Calculated properties

Calculations on USbTe(100) surface [P4/nmm] (top layer USbTe, then USbTe) with r2SCAN+rVV10 yield a moment within spheres of topmost atoms (U) of 2.67 μB.
With r2SCAN+U, we obtain for Na$_2$UO$_5$B(100) surface [Cmcm] (top layer NaO, then UO$_3$B) a moment within spheres of topmost atoms (U) of 0.77 μB.
With r2SCAN, we obtain for a (001)-oriented surface of MnZr$_2$Se$_4$ (manganese zirconium selenide) [C2/m] (top layer Se, then Zr) a moment within spheres of topmost atoms (Mn) of 4.19 μB.
With r2SCAN, we obtain for a (001)-oriented surface of distrontium iridium tetroxide (Sr$_2$IrO$_4$) [I4/mmm] (top layer O, then Sr) a moment within spheres of topmost atoms (Ir) of 0.41 μB.